trigonal Nb2Pt3S8Se2 (space group P-3m1) | OFR2 | electronic density of states near the Fermi level (within about 0.4 eV) 0.314 states/eV per atom
hexagonal Ca2Ni12P7 (space group P-6) | HSE12 | electronic density of states near the Fermi level (within about 0.4 eV) 0.352 states/eV per atom
AgCu4 (space group I4/mmm) | vdW-DF3-opt2 | electronic density of states near the Fermi level (within about 0.4 eV) 0.280 states/eV per atom
tetragonal AgPt6Zr (space group P4/mmm), neutral Pt antisite on the Ag site, 32-atom cell | BEEF-vdW | electronic density of states near the Fermi level (within about 0.4 eV) 0.856 states/eV per atom